r2SCAN gives a (100)-oriented surface of TlFeS2 (C2/m) (10.1 Å film) (remark: not the ground state; doubtful) a work function of 4.0 eV. r2SCAN gives Pd-site Co (site 1 of 2) in D024 TiPd3 (1 in 36) a lattice constant a of 5.498 Å, a lattice constant c of 8.958 Å, a mean distance from the doped site to its 12 nearest neighbours of 2.689 Å and a change in volume per atom of -0.626 %. HISS gives a neutral Y vacancy defect in YGaF6 (Fm-3m) (32-atom cell) a calculated widest gap near the Fermi level of 8.985 eV, a calculated gap between filled and empty levels of 0.076 eV, a net spin moment of the cell of 3 μB and a largest spin moment on one atom of 0.464 μB. r2SCAN gives a (100)-oriented surface of BaGa4 (I4/mmm) (13.6 Å film) a mean distance to the nearest neighbour of 2.799 Å, a distance between the film's outermost nuclei of 11.61 Å and a shortest distance between two atoms of 2.613 Å. HISS predicts that the (10-10) surface of BaRh2In (R-3m) (8.0 Å film) (remark: doubtful: it includes the strain energy of another functional's geometry) has a surface energy of 1.1 J/m2. HISS gives the (100) surface of Ag2GeS2Te (Imm2) (8.3 Å film) (remark: doubtful: it includes the strain energy of another functional's geometry) a surface energy of 0.3 J/m2. PET-OMat-S (machine-learned potential) predicts that W-site Cr (site 1 of 2) in MgW4Ir5 (P4/mmm) (1 in 16) has a substitution energy of 0.2 eV. MACE-MPA-0 (machine-learned potential) gives a neutral O vacancy defect (4-fold site) in Ca2IrO4 (Cmmm) (28-atom cell, from the pure elements) a formation energy of 3.8 eV. PBEsol predicts that Zn3Se2Te (Cc) has a formation energy of -0.6 eV/atom. WC gives Sr-site Bi in antiferrodistortive SrTiO3 (1 in 8) (remark: doubtful) a net spin moment of the cell of 0.009 μB and a largest spin moment on one atom of 0.001 μB. PBEsol predicts that La4Se3S5 (P1) has a volume of 23 Å³/atom. HISS+SOC gives a (11-20)-oriented surface of La2NiCuGe2 (P-6m2) (4.2 Å film) a calculated band gap of 0.0 eV. optPBE-vdW gives Ta-site Sc in TaV2 Laves phase (Fd-3m) (1 in 8) a density of states within about 0.4 eV of the Fermi level of 1.516 states/eV per atom. rVV10 gives ZrNb2Te6 (C2/m) a density of states within about 0.2 eV of the Fermi level of 0.566 states/eV per atom, a shear modulus (Hill average) of 22.25 GPa, a Young's modulus (Hill average) of 55.38 GPa and a Poisson's ratio (Hill average) of 0.244. BLYP predicts that Sn-site Bi in SrSn2 (P-3m1) (1 in 18) (remark: doubtful: it includes the strain energy of another functional's geometry) has a substitution energy of 0.4 eV. PET-OMAD-S (machine-learned potential) predicts that Sc-site Zr in ScNb2Al (P4/mmm) (1 in 8) has a substitution energy of -0.1 eV. r2SCAN gives a (110)-oriented surface of Zr5Fe4Rh (P4/mmm) (8.9 Å film) a work function of 4.1 eV. r2SCAN gives Cu-site Co in WPt9Cu2 (P4/mmm) (1 in 8) a spin polarisation near the Fermi level of -2.00 %. r2SCAN predicts that a (10-10)-oriented surface of YbAuSb (P6_3mc) (16.1 Å film) (remark: 4f levels left out) has an ionization energy of 4.2 eV. r2SCAN gives a (100)-oriented surface of Ba6CaMg (I4/mmm) (15.9 Å film) a work function of 2.4 eV. r2SCAN gives a (10-10)-oriented surface of Nb2RuCo3 (P6_3/mmc) (8.2 Å film) a density of states within about 0.2 eV of the Fermi level of 1.004 states/eV per atom, a spin polarisation near the Fermi level of -17.73 % and a largest spin moment on one atom of 1.784 μB. r²SCAN+D3(BJ) gives Nb6CS7 (P1) (close pair) (remark: doubtful: it includes the strain energy of another functional's geometry) an interaction energy of the pair (negative for attraction) of -1.319 eV. PBEsol gives Hf4Ir3RhAs4 (P-43m) a volume of 18 Å³/atom. r2SCAN gives Mg-site In in MgLa2Cu4Si3 (P-4m2) (1 in 4) a substitution energy of -0.4 eV. HSE06 gives a neutral Mg-on-Sn antisite (site 1 of 2) in MgPb3Sn2Se6 (P3m1) (36-atom cell) a calculated widest gap near the Fermi level of 0.820 eV and a calculated gap between filled and empty levels of 0.820 eV. r²SCANh gives PtBr3 (C2/c) a calculated band gap of 1.5 eV. r2SCAN gives ordered Sc2Sn0.5Ge0.5O2 (Cmmm) (remark: doubtful: the cell and its end members may not have kept one structure) an energy of mixing from Sc2SnO2 and Sc2GeO2 in the I4/mmm structure of 2.869 meV/atom. PBEsol gives Au2Bi3 (P6_3/mmc) a bulk modulus of 81 GPa. HSE06 gives a (110) film of Au3Sn2Sb (about 13 Å thick (on the ordered crystal's own axes), with Si for the outermost Sn) a calculated band gap of 0.0 eV. PBEsol predicts that Co-site Pt (site 1 of 3) in Co5Ni3 (Cmmm) (1 in 20) has a substitution energy of -0.1 eV. rSCAN predicts that Au3TaSe2S2 (Cmm2) (remark: doubtful: it includes the strain energy of another functional's geometry) has a formation energy of -0.4 eV/atom. PBEsol gives Mg-site Ta in hexagonal MgB2 (1 in 18) a substitution energy of -2.0 eV.